Simulation summary

At the a calculation of effective masses (r2SCAN on HSE06's structure, without spin-orbit coupling) level, tetragonal indium orthoarsenate (I-4, #82) shows a hole mass in the lightest direction of 8.40 mₑ, a hole mass in the heaviest direction of 18.03 mₑ, a holes' distance to the next band at their edge of 0.26 eV, a least vertical distance from the electrons' band to the next, near its edge, in r2SCAN of 4.95 eV and a holes' least distance to the next band, among the states near their edge of 0.00 eV.
According to DFT-r2SCAN, Sr2AuN (Cmcm) has a net magnetic moment of 0.00 μB per atom.